Computed values

DD-RSH-CAM run on alpha-Si3N4 (P31c), Gd on Si's site, on the 6c site with 4 N neighbours at a mean 1.74 Å (remark: a charge may not be stable; this method missed its lab check; 4f levels left out) finished: transition level above valence band (+1/-1) = 2.49 eV, transition level below conduction band (+1/-1) = 4.76 eV
DD-RSH-CAM + a hydrogenic model with r²SCAN's band mass run on α-GeTe (R3m), interstitial F (remark: a lower state may be missing; spin-orbit coupling matters here, and is left out; this method missed its lab check) finished: transition level above valence band (0/-1) = 0.00 eV, transition level below conduction band (0/-1) = 0.55 eV
HSE06 + a hydrogenic model with r²SCAN's band mass run on cubic ZnTe, boron atom occupying a tellurium lattice site (remark: spin-orbit coupling matters here, and is left out) finished: transition level above valence band (0/-1) = 0.07 eV, transition level below conduction band (0/-1) = 2.25 eV
DD-RSH-CAM run on zinc-blende CdS (F-43m), W on Cd's site (remark: spin-orbit coupling matters here, and is left out; less sure for a partly filled d or f shell; a charge may not be stable) finished: transition level above valence band (+4/+3) = 0.25 eV, transition level below conduction band (+4/+3) = 2.43 eV, transition level above valence band (+3/+2) = 0.46 eV, transition level below conduction band (+3/+2) = 2.22 eV
HSE run on wurtzite AlN, carbon atom occupying a nitrogen lattice site, spin-polarized, total moment 1 μB at charge state +4 and 0 μB at charge state +3 (remark: it has rearranged away from the named sites; one charge is never the lowest (negative U); an unsure charge correction) finished: transition level above valence band (+4/+3) = 0.45 eV, transition level below conduction band (+4/+3) = 5.15 eV
r²SCAN+rVV10 with HSE06 band edges run on α-GeSe (Pnma, #62), aluminum atom occupying a germanium lattice site (remark: this method missed its lab check) finished: transition level above valence band (+1/0) = 0.50 eV, transition level below conduction band (+1/0) = 0.86 eV, transition level above valence band (0/-1) = 0.75 eV, transition level below conduction band (0/-1) = 0.61 eV
DD-RSH-CAM run on 2H-WSe2 (P63/mmc, #194), barium atom occupying a tungsten lattice site (remark: not converged with the cell's size) finished: transition level above valence band (0/-1) = 0.43 eV, transition level below conduction band (0/-1) = 1.07 eV
r²SCAN run on HfZrO4 (Pc), Si on Hf's site next to a vacancy of O, an ordered alloy, in its lowest form at each charge (remark: its two charges lie on unlike sites or axes; not checked against measurements) finished: transition level above valence band (+2/0) = 3.40 eV, pressure coefficient of the transition level's height above the valence band (+2/0) = 26 meV/GPa, pressure coefficient of the transition level's depth below the conduction band (+2/0) = -13 meV/GPa
r²SCAN run on monoclinic HfO2, mercury atom occupying a hafnium lattice site, ground-state configuration in each charge state (remark: not checked against measurements) finished: transition level above valence band (-1/-2) = 0.92 eV, pressure coefficient of the transition level's height above the valence band (-1/-2) = 16 meV/GPa, pressure coefficient of the transition level's depth below the conduction band (-1/-2) = -11 meV/GPa
DD-RSH-CAM run on monoclinic As2Te3, silicon at an interstitial site (remark: a lower state may be missing; the guest may have taken a host atom's site; spin-orbit coupling matters here, and is left out; this method missed its lab check) finished: transition level above valence band (+2/0) = 0.35 eV, transition level below conduction band (+2/0) = 0.26 eV
rev-vdW-DF2 run on an adatom of Cl on free-standing monolayer SnSe (puckered) (remark: a carrier spreads over the cell; one charge is never the lowest in HSE06 (negative U); its spin or shape changed in this method; such values missed their lab check) finished: transition level above valence band (+1/0) = -0.09 eV, transition level below conduction band (+1/0) = 1.10 eV, transition level relative to the vacuum level (+1/0) = -4.62 eV, transition level above valence band (0/-1) = 0.23 eV, transition level below conduction band (0/-1) = 0.78 eV, transition level relative to the vacuum level (0/-1) = -4.31 eV
HISS run on hexagonal La2O3 (P-3m1), Zn on La's site, net spin 2 μB at charge +1 and 1 μB at charge 0 (remark: the same atoms are lower as another defect; the host itself traps this carrier about as well; this method missed its lab check) finished: transition level above valence band (+1/0) = 1.20 eV, transition level below conduction band (+1/0) = 4.69 eV